1. CePd2Ge2 in I4/mmm: r²SCAN mean on-site force constant Φii of Ce 81 N/m, mean on-site force constant Φii of Pd 85 N/m, mean on-site force constant Φii of Ge 131 N/m